Calculated properties

According to PBEsol, an O atom occupying a N lattice site in Zr2N (P4_2/mnm) (O doping level: 25%) has a N(E) within ~0.4 eV of E_F of 0.499 states/eV per atom.
According to PBE+D3(BJ), I substituting for Te in ZrTe2 (P-3m1) (under -0.75% of biaxial strain in the (0001) plane, 1 in 18) has a N(E) within ~0.4 eV of E_F of 0.375 states/eV per atom.
At the r2SCAN level, V substituting for W (next to 4 Mo and 4 W) in WMo (C2/m) (1 in 12) shows a N(E) within ~0.4 eV of E_F of 0.503 states/eV per atom.
At the PBE level, a neutral Ti vacancy in HfTiSi4 (Amm2) (supercell of 30 atoms) shows a N(E) within ~0.4 eV of E_F of 0.244 states/eV per atom.
According to optB88-vdW, neutral N in an interstitial position in Ta2NbC3 (P-3m1) (supercell of 24 atoms) has a N(E) within ~0.4 eV of E_F of 0.316 states/eV per atom.
According to PBEsol, an In atom occupying a Pb lattice site in L12 NaPb3 (In doping level: 8.33%) has a N(E) within ~0.4 eV of E_F of 0.453 states/eV per atom.
At the r2SCAN level, a N atom occupying a C lattice site in B1 hafnium carbide (sublattice concentration 1/16) shows a N(E) within ~0.4 eV of E_F of 0.121 states/eV per atom.
At the r2SCAN level, a S atom occupying a Cl lattice site in a sheet of zirconium monochloride (ZrCl) (S doping level: 25%) (remark: doubtful) shows a N(E) within ~0.4 eV of E_F of 0.305 states/eV per atom.
According to PBEsol, a S atom occupying a C lattice site (site 2 of 2) in Ta3Nb3C2N (P3) (S doping level: 16.7%) has a N(E) within ~0.4 eV of E_F of 0.357 states/eV per atom.
According to r2SCAN, a neutral Mg interstitial in MgAl2 (P-3m1) (24-atom cell) has a N(E) within ~0.4 eV of E_F of 0.374 states/eV per atom.
At the PBEsol level, a Cu atom occupying a Ni lattice site in tetragonal spinel nickel chromite (sublattice concentration 1/4) shows a N(E) within ~0.4 eV of E_F of 0.494 states/eV per atom, a spin polarisation near the Fermi level of 97.76 %, a net spin magnetic moment per cell of 17 μ_B and a maximum spin magnetic moment on a single atom of 2.632 μ_B.
According to LDA, CuAu-type NaBi has a N(E) within ~0.4 eV of E_F of 0.398 states/eV per atom.
At the PBE level, Ta3Al5 (P4/mmm) shows a N(E) within ~0.4 eV of E_F of 0.442 states/eV per atom.
According to r2SCAN+D3(BJ), a neutral Ta vacancy in TaWSSe3 (P3m1) (24-atom cell) has a N(E) within ~0.4 eV of E_F of 0.224 states/eV per atom.
At the PBE level, WMo3N4 (Fmm2) shows a N(E) within ~0.4 eV of E_F of 0.528 states/eV per atom.
According to PBEsol, a neutral Se antisite on the Te site in GeSb2Se2Te2 (R-3m) (supercell of 28 atoms) (remark: doubtful: the average over energy may be far from the value at the Fermi level itself, and can even change the other way) has a N(E) within ~0.4 eV of E_F of 0.322 states/eV per atom.